Ti4Nb4SeS3 (I4mm) by SevenNet-l3i5 (machine-learned potential) (remark: doubtful: it includes the strain energy of another functional's geometry) => E_mix (ref. TiNbSe and TiNbS, both P4/nmm) 5.400 meV per atom